First-principles data

At the r²SCAN+rVV10 level, AlMe2Cl adsorbed on fluorinated rutile SnO2(110), with 4.7 terminal F and 4.7 bridging F per nm² (coverage 0.78 per nm², reacted: its Al on 2 F, rearranged, and in the adsorbate 1 Al-C bond opened and 1 C-C bond formed) (remark: electrons probably enter the slab's conduction band, so it's sensitive to the cell and method) shows a QTAIM net charge on the adsorbate's original atoms of 1.81 e and a vacuum energy level shift on adsorption of -2.78 eV.